Computed values

Compound  Symmetry  Theory  Remark  Electron effective mass m* [m₀]
Zn<sub>6</sub>S<sub>3</sub>Se<sub>2</sub>Te  P31m  DFT (PBEsol)  -  0.14
Ga<sub>4</sub>NAs<sub>2</sub>Sb  I-4  hybrid DFT (HSE06)  -  0.05
LaSeO3Cl  P21/m  DFT (r2SCAN)  doubtful: two programs disagree under PBEsol  2.68
Mg<sub>2</sub>SiGeAs<sub>4</sub>  I-4  DFT (r2SCAN)  -  0.52
PbGe2Si3N8  R-3m  DFT (PBEsol)  -  0.30
Cs<sub>2</sub>KInCl<sub>4</sub>  P2/m  DFT (r2SCAN)  -  0.68
CaZnBr<sub>2</sub>  R-3m  r2SCAN+rVV10+SOC  -  0.53
MgGePAs  I2<sub>1</sub>2<sub>1</sub>2<sub>1</sub>  DFT (LDA)  -  0.12
MgPb2S2Se  Immm  mTASK  -  0.29
Cs<sub>2</sub>NaInBr<sub>4</sub>  P2/m  DFT (r2SCAN)  -  0.63
Mn<sub>2</sub>SnO<sub>4</sub>  Cmmm  AM05  -  0.36
In<sub>3</sub>Al<sub>3</sub>Sb<sub>2</sub>As<sub>4</sub>  P3m1  hybrid DFT (HSE06)  -  0.07
Sr2Ga2Si2PN5  P1  HLE17  -  0.38
ScGaO3  C2/m  DFT (PBEsol)  -  0.40
Pb<sub>3</sub>MgS<sub>2</sub>Se<sub>2</sub>  R-3m  TPSS  doubtful: the gap is so narrow that the bands may be inverted  0.24
AlGeO<sub>3</sub>  P-31m  DFT (r2SCAN)  -  0.43
Ba3SiSeS3O  R3m  DFT (r2SCAN)  -  0.71
AgZnVO<sub>4</sub>  I-4  TASK  -  1.51
KAlSe<sub>2</sub>  I4/mcm  DFT (PBEsol)  -  0.21
Ba<sub>2</sub>Y<sub>2</sub>Ag<sub>2</sub>S<sub>4</sub>TeSe  Amm2  r2SCAN+D3(BJ)-ATM  -  0.82
Ba<sub>2</sub>CaSnTe<sub>4</sub>  P2/m  DFT (PBEsol)  doubtful  0.39
NaLi<sub>2</sub>VS<sub>2</sub>Se<sub>2</sub>  Cmm2  DFT (r2SCAN)  -  2.09
K<sub>3</sub>NaH<sub>2</sub>O<sub>2</sub>Cl<sub>2</sub>  Pm  DFT (LDA)  -  0.43
Ra<sub>2</sub>MgF<sub>6</sub>  I4/mmm  DFT (PBEsol)  -  0.40
ScSbSeTe2  C2/m  r2SCAN+D3(BJ)  -  0.55
Sc3SbGa4O12  P2  DFT (PBEsol)  -  0.83
Cs<sub>3</sub>RbPd<sub>2</sub>Te<sub>3</sub>Se  P1  DFT (r2SCAN)  doubtful  0.65
Li<sub>3</sub>TaTe<sub>4</sub>  P-43m  mTASK  -  1.57
Mg4ZnTe5  I-4m2  mBJ  -  0.26
Hf<sub>2</sub>TiS<sub>5</sub>Se  Cm  rVV10  doubtful  0.72
Al<sub>4</sub>GaAs<sub>5</sub>  Imm2  DFT (PBEsol)  doubtful  0.32
RbRhS<sub>2</sub>  R-3m  DFT (PBEsol)  -  0.35